Computed values

- SiO<sub>2</sub> on (110)-oriented Si, Si atom (bonded to 1 O at 1.67 Å and 3 Si at 2.32 to 2.35 Å; 4.1 Å from the defect's centre; 1.0 Å into the Si from the interface) at a Si vacancy (charge 0; 1.0 Å into the Si from the interface) in a stack: PBEsol ΔSCF on HSE06 geometries (remark: atoms' shifts narrowly missed their lab check; one small model of the interface; atoms move off their sites; the frozen core made Si's shifts 12% too large in test molecules; not converged with the cell's size) Si 2p XPS chemical shift from the mean binding energy inside the defect-free silicon 0.57 eV, initial-state (IS) core-level shift ΔE<sub>IS</sub> of Si 2p, with the mean binding energy inside the defect-free silicon taken as zero 0.21 eV